| Formula | Symmetry | Case | Method | Remark | Isotropic HFCC of ²⁹Si [MHz] | ²⁹Si anisotropic hyperfine parameter b (with A∥ = a + 2b) [MHz] |
|---|---|---|---|---|---|---|
| diamond cubic elemental silicon | Fd3̄m | Al_Si-V_Si associate, charge -1, spin 1, about D3d symmetry, nucleus: Si with 4 Si at 2.35 to 2.36 Å, 3.96 Å from the atom with the most spin, mean of 12 alike | PBEsol on HSE06 geometries | the ground state is unsure; the isotropic part lacks core polarization | -3.25 | -1.36 |